DFT results

## trigonal Hf2Ni3CuIn2 (P3m1, No. 156)
DFT (r2SCAN) results
electron occupation of the 5d subshell per hafnium atom: 3.1
centroid of the occupied Hf 5d PDOS (EF = 0): -2.48 eV
electron occupation of the 3d subshell per nickel atom: 8.8
centroid of the occupied Ni 3d PDOS (EF = 0): -2.01 eV
electron occupation of the 3d subshell per copper atom: 9.6
centroid of the occupied Cu 3d PDOS (EF = 0): -3.58 eV

## monoclinic Pd2Pt4Cu (C2/m, No. 12)
DFT (r2SCAN) results
volume: 14.7 A^3/atom

## monoclinic PbGa2UCl8 (P2/m, No. 10)
r2SCAN+rVV10 results
zz component of the Pb electric-field-gradient tensor in its principal axis system: 14.2 ×10²¹ V/m²
electric field gradient asymmetry η at the lead nucleus: 0.93
zz component of the Ga electric-field-gradient tensor in its principal axis system: 4.31 ×10²¹ V/m²
electric field gradient asymmetry η at the gallium nucleus: 0.48
size of the Ga NMR quadrupolar coupling CQ: 17.8 MHz
highest nuclear quadrupole resonance frequency of gallium: 9.25 MHz

## rhombohedral SrCaNI (R3m, No. 160)
r2SCAN+rVV10 shifted to the HSE06 gap results
no(589 nm): 2.33
c-axis refractive index at 589 nm: 2.39

## rhombohedral Y4Zn2InAl (R-3m, No. 166)
DFT (r2SCAN) results
imaginary dielectric function ε2 (interband only) at 3 eV: 15
imaginary dielectric function ε2 (interband only) at 5 eV: 4.7

## tetragonal HfPd5P (P4/mmm, No. 123)
DFT (r2SCAN) results
remark: metallic, and in good metals electrons carry most of the heat
bulk modulus divided by modulus of rigidity: 3.27
longitudinal wave velocity: 4.79 km/s
transverse speed of sound: 2.23 km/s
average sound velocity: 2.52 km/s
Debye temperature (ΘD): 300 K
minimum lattice thermal conductivity κ_min: 0.83 W m-1 K-1

## trigonal K3CeV2O8 (P-3m1, No. 164)
r2SCAN+U results
local magnetic moment on Ce: 0.94 μ_B

## SrMgPt2Sn (I-4m2)
DFT (r2SCAN) results
volume: 22.2 A^3/atom

## monoclinic Ag2MgSiSe3S (Cm, No. 8)
DFT (r2SCAN) results
m*_DOS (electrons): 0.20 mₑ
conduction-band effective DOS at room temperature: 2.2e+18 cm^-3
energy separation between the two lowest conduction bands: 1.40 eV
hole effective mass: 1.1 mₑ
hole DOS mass mdh: 1.7 mₑ
effective density of states for holes at room temperature: 5.8e+19 cm^-3

## monoclinic Y3Sc7Ni4 (C2/m, No. 12)
DFT (r2SCAN) results
E_form: -0.19 eV atom⁻¹

## monoclinic FeGeSe (P2_1/c, No. 14)
DFT (r2SCAN) results
avg. Bader charge (Fe): 0.27 e
avg. Bader charge (Ge): 0.28 e
avg. Bader charge (Se): -0.55 e

## orthorhombic CdTe (cadmium(II) telluride) (Pnma, No. 62)
r2SCAN+rVV10 results
effective mass of electrons: 0.22 mₑ
measured: CdTe (phase not stated): electron mass 0.096 m_e (at Γ)